Simulation summary

When a Zn atom (bonded to 3 O; to 4 O without the defect; 1.75 Å from the defect) at an O vacancy (charge 0; the missing O was bonded to 2 Ga and 1 Zn; nearest metals Ga at 1.6 Å, Zn at 1.8 Å, Ga at 2.3 Å, Ga at 2.5 Å and Zn at 3.4 Å) in amorphous Ga-Zn-O with Ga:Zn = 2:1 is calculated with r²SCAN (remark: not checked against measurements; a learned potential made the glass; with the core hole its sign may differ), the initial-state Zn 1s binding-energy shift (relative to its element's mean in the defect-free film) is -0.14 eV and the initial-state Zn 1s binding-energy shift (relative to the same atom without the defect) is 0.45 eV.
We ran r²SCAN on a Zn atom (bonded to 4 O; to 5 O without the defect; 3.66 Å from the defect) at an O vacancy (charge +2; the missing O was bonded to 2 In and 2 Zn; nearest metals In at 2.2 Å, Zn at 2.2 Å, In at 2.4 Å, Zn at 2.5 Å and Zn at 3.2 Å) in amorphous In-Zn oxide (In:Zn = 1:5) (remark: not checked against measurements; a learned potential made the glass; the structure isn't a minimum in HSE06; without the cell's charged background, about 0.2 eV higher per unit of positive charge; with the core hole its sign may differ) and found that its initial-state Zn 1s binding-energy shift (relative to its element's mean in the defect-free film) is 0.65 eV and its initial-state Zn 1s binding-energy shift (relative to the same atom without the defect) is 0.27 eV.
We ran r²SCAN on a Zn atom (bonded to 4 O; 2.62 Å from the defect) at an O vacancy holding one H (charge +1; as H on metal; the missing O was bonded to 1 Ga and 3 Zn; nearest metals Ga at 1.8 Å, Zn at 2.1 Å, Zn at 2.6 Å, Zn at 2.8 Å and Ga at 3.2 Å) in amorphous Ga-Zn-O with Ga:Zn = 1:5 (remark: not checked against measurements; a learned potential made the glass; without the cell's charged background, about 0.2 eV higher per unit of positive charge; with the core hole its sign may differ) and found that its initial-state Zn 1s binding-energy shift (relative to its element's mean in the defect-free film) is 0.62 eV and its initial-state Zn 1s binding-energy shift (relative to the same atom without the defect) is 0.26 eV.